| formula | case | method | remark | result |
|---|---|---|---|---|
| amorphous indium gallium zinc oxide with an atomic ratio of In:Ga:Zn = 1:2:1 | In atom (bonded to 6 O; 3.69 Å from the defect) at interstitial H (charge -1; as H on metal; nearest metals Ga at 1.6 Å, Zn at 2.2 Å, Zn at 2.6 Å, Ga at 3.1 Å and Ga at 3.2 Å) | r2SCAN meta-GGA | such values missed their lab check, which had only other elements; a learned potential made the glass; usually not the lowest form at this charge; includes a lasting rearrangement of the glass | indium-115 quadrupolar coupling C_Q -103 MHz; quadrupole asymmetry parameter η 0.85 |
| amorphous indium gallium zinc oxide with an atomic ratio of In:Ga:Zn = 10:1:1 | In atom (bonded to 5 O; 3.65 Å from the defect) at interstitial H (charge +1; as a hydroxyl; nearest metals In at 2.8 Å, Zn at 2.8 Å, In at 2.9 Å, Ga at 3.4 Å and In at 3.7 Å) | LAK on r2SCAN geometries | such values missed their lab check, which had only other elements; a learned potential made the glass; includes a lasting rearrangement of the glass | indium-115 quadrupolar coupling C_Q -151 MHz |
| amorphous InGaO_x (In/Ga = 1/1) | In atom (with a share of the trapped electrons; neighbours O at 2.09, 2.13, 2.16 and 2.33 Å; nearest metal In at 3.02 Å; 4.16 Å from the defect) at interstitial H (charge -1; as a hydroxyl; nearest metals Ga at 2.3 Å, In at 2.6 Å, In at 2.7 Å, Ga at 2.7 Å and Ga at 2.7 Å) | LAK on r2SCAN geometries | such values missed their lab check, which had only other elements; a learned potential made the glass; metals trap two of the electrons, and in HSE06 such forms are almost never as stable as charge +1; includes a lasting rearrangement of the glass; the sign means little, as η is near 1 | indium-115 quadrupolar coupling C_Q -208 MHz; quadrupole asymmetry parameter η 0.97 |
| amorphous-phase In₂O₃ | In atom (bonded to 5 O at 2.07 to 2.28 Å), quenched, defect-free, sample ID 6 | HSE06 on r2SCAN geometries | such values missed their lab check, which had only other elements; a learned potential made the glass | indium-115 quadrupolar coupling C_Q -202 MHz |